rhombohedral germanium telluride, Ga_Ge, 1 out of 16; DFT-PBEsol; lattice parameter a: 4.142 Å; unit-cell edge length c: 10.43 Å; average of the 3 shortest interatomic distances from the doping site: 2.867 Å; relative change in mean atomic volume: -0.695 %
ordered Mg0.875Zn0.125S in #65, Ag_Mg (site 1 of 4), 1 out of 21; DFT (r2SCAN); lattice parameter a: 7.363 Å; b-axis lattice constant: 10.34 Å; unit-cell edge length c: 7.363 Å; average of the 6 shortest interatomic distances from the doping site: 2.639 Å; relative change in mean atomic volume: 0.447 %
ZrP2 in Pnma, V substituting for Zr, 1 in 8; DFT-PBE; lattice parameter a: 6.453 Å; b-axis lattice constant: 3.492 Å; unit-cell edge length c: 8.706 Å; average of the 9 shortest interatomic distances from the doping site: 2.618 Å; relative change in mean atomic volume: -2.698 %
YScAlN3 in #12; DFT-PBE; lattice parameter a: 10.54 Å; b-axis lattice constant: 3.217 Å; unit-cell edge length c: 9.040 Å; density ρ: 4.836 g/cm³; average nearest-neighbor distance ⟨dNN⟩: 2.162 Å; lattice angle β of the conventional cell: 114.6 deg
hcp indium in #194, Sn_In, 1 out of 36; DFT (r2SCAN); lattice parameter a: 3.347 Å; unit-cell edge length c: 5.451 Å; average of the 12 shortest interatomic distances from the doping site: 3.339 Å; relative change in mean atomic volume: 0.044 %
TaPbS2 in P63/mmc; DFT (LDA); lattice parameter a: 3.301 Å; unit-cell edge length c: 17.64 Å; vs lab value: a = 3.32 Å (hexagonal)
MgZnO2 in Pmn21, Ag substituting for Zn, 1 in 8; DFT-PBEsol; lattice parameter a: 3.257 Å; b-axis lattice constant: 5.530 Å; unit-cell edge length c: 5.587 Å; average of the 4 shortest interatomic distances from the doping site: 2.202 Å; relative change in mean atomic volume: 1.873 %
ordered In0.4Al0.6As in #5; DFT-PBE; lattice parameter a: 13.17 Å; b-axis lattice constant: 5.905 Å; unit-cell edge length c: 9.313 Å
ordered Si0.5Ge0.25Sn0.25 in #25, biaxially strained by -2.4% in the (001) plane (tetragonal {001}); DFT-PBE; lattice parameter a: 3.997 Å; b-axis lattice constant: 4.023 Å; unit-cell edge length c: 5.969 Å
thorium nickel phosphide ThNi2P2 in P4/nmm, Ba substituting for Th, doped with 25% barium; DFT (r2SCAN); lattice parameter a: 4.125 Å; unit-cell edge length c: 9.107 Å; average of the 18 shortest interatomic distances from the doping site: 3.192 Å; relative change in mean atomic volume: 2.583 %
cadmium aluminum selenide in #141; DFT-PBEsol; lattice parameter a: 7.657 Å; unit-cell edge length c: 10.81 Å
Ti2TaNi6Pt3 in #25; DFT (LDA); lattice parameter a: 3.714 Å; b-axis lattice constant: 3.725 Å; unit-cell edge length c: 10.80 Å
spinel magnesium orthosilicate, Al_Mg, 1 out of 16; DFT-PBE; lattice parameter a: 8.164 Å; average of the 6 shortest interatomic distances from the doping site: 1.979 Å; relative change in mean atomic volume: 0.540 %
germanium in #164, P_Ge, 1 out of 36; DFT-PBEsol; lattice parameter a: 4.019 Å; unit-cell edge length c: 6.567 Å; average of the 4 shortest interatomic distances from the doping site: 2.417 Å; relative change in mean atomic volume: -0.475 %
Pb3Se2Te in #164, Ga_Pb (next to 3 Se and 3 Te), -1.5% biaxial strain in the (0001) plane (cubic {111}), 16.7% Ga substitution; DFT-PBEsol; lattice parameter a: 4.324 Å; unit-cell edge length c: 10.62 Å; average of the 6 shortest interatomic distances from the doping site: 2.937 Å; relative change in mean atomic volume: -3.038 %
HfZr2N3 in #164, Nb_Zr (site 1 of 2), 25% Nb doping; DFT-PBE; lattice parameter a: 3.141 Å; unit-cell edge length c: 16.48 Å; average of the 6 shortest interatomic distances from the doping site: 2.243 Å; relative change in mean atomic volume: -2.124 %
TiMoN2 in P3m1; DFT-PBEsol; lattice parameter a: 2.843 Å; unit-cell edge length c: 11.02 Å
HfSnSe4 in #10; PBE+D3(BJ); lattice parameter a: 6.024 Å; b-axis lattice constant: 3.759 Å; unit-cell edge length c: 6.669 Å; density ρ: 6.744 g/cm³; average nearest-neighbor distance ⟨dNN⟩: 2.687 Å; lattice angle β of the conventional cell: 91.65 deg
ordered Mo0.5W0.5N in #156, Cr_W (site 1 of 2), 1 out of 8; DFT-PBEsol (remark: doubtful); lattice parameter a: 2.824 Å; unit-cell edge length c: 11.35 Å; average of the 6 shortest interatomic distances from the doping site: 2.102 Å; relative change in mean atomic volume: -1.325 %
TaTiSi2 in R-3m; DFT-PBEsol; lattice parameter a: 3.568 Å; unit-cell edge length c: 17.70 Å
In2GaAlO6 in R3, Ge substituting for Ga, 1 in 4; DFT-PBEsol; lattice parameter a: 5.258 Å; unit-cell edge length c: 13.77 Å; average of the 6 shortest interatomic distances from the doping site: 1.971 Å; relative change in mean atomic volume: 0.915 %
FeBiI in #31; DFT-PBEsol; lattice parameter a: 3.734 Å; b-axis lattice constant: 5.839 Å; unit-cell edge length c: 6.522 Å; density ρ: 9.150 g/cm³; average nearest-neighbor distance ⟨dNN⟩: 2.615 Å; smallest interatomic separation: 2.612 Å
WMoTe4 in Cm; r²SCAN+D3(BJ); lattice parameter a: 14.31 Å; b-axis lattice constant: 3.542 Å; unit-cell edge length c: 6.136 Å; density ρ: 8.525 g/cm³; average nearest-neighbor distance ⟨dNN⟩: 2.718 Å; lattice angle β of the conventional cell: 98.23 deg
Pb3SnSe4 in #166, Ga_Pb (site 2 of 2), 1 out of 12; DFT-PBE; lattice parameter a: 4.333 Å; unit-cell edge length c: 42.82 Å; average of the 6 shortest interatomic distances from the doping site: 3.037 Å; relative change in mean atomic volume: -1.681 %
In5AlP6 in #115, Cd_Al, 1 out of 4; DFT-PBEsol; lattice parameter a: 4.114 Å; unit-cell edge length c: 17.50 Å; average of the 4 shortest interatomic distances from the doping site: 2.534 Å; relative change in mean atomic volume: 0.783 %
rock-salt strontium sulfide in #225, I_S, 1 out of 16; DFT-PBEsol; lattice parameter a: 6.007 Å; average of the 6 shortest interatomic distances from the doping site: 3.182 Å; relative change in mean atomic volume: 1.488 %
Fe4C in #221, O_C, 25% O doping; DFT (LDA); lattice parameter a: 3.656 Å
ordered Cd0.5Zn0.5O in #156; DFT-PBE; lattice parameter a: 3.433 Å; unit-cell edge length c: 5.681 Å; density ρ: 6.009 g/cm³; average nearest-neighbor distance ⟨dNN⟩: 2.044 Å; mean nearest-neighbour (NN) distance of cadmium for a coordination number of 4: 2.192 Å
ordered W0.75Mo0.25S2 in #25, P_S (site 1 of 4), 1 out of 16; PBE+D3(BJ); lattice parameter a: 3.164 Å; b-axis lattice constant: 11.92 Å; unit-cell edge length c: 5.480 Å; average of the 3 shortest interatomic distances from the doping site: 2.419 Å; relative change in mean atomic volume: -0.895 %
ordered PdSe1.5S0.5 in #4, Bi_Se (site 3 of 3), 8.33% Bi doping; rVV10; lattice parameter a: 6.286 Å; b-axis lattice constant: 6.254 Å; unit-cell edge length c: 6.367 Å; average of the 3 shortest interatomic distances from the doping site: 2.734 Å; relative change in mean atomic volume: -4.770 %
Al2Pd3 in #139; DFT-PBE; lattice parameter a: 3.081 Å; unit-cell edge length c: 15.47 Å; density ρ: 8.441 g/cm³; average nearest-neighbor distance ⟨dNN⟩: 2.580 Å; smallest interatomic separation: 2.551 Å
ordered Si0.5Ge0.5 in #69; DFT-PBE; lattice parameter a: 5.152 Å; b-axis lattice constant: 5.508 Å; unit-cell edge length c: 9.705 Å; density ρ: 4.858 g/cm³; average nearest-neighbor distance ⟨dNN⟩: 2.578 Å; mean nearest-neighbour (NN) distance of silicon for a coordination number of 6: 2.693 Å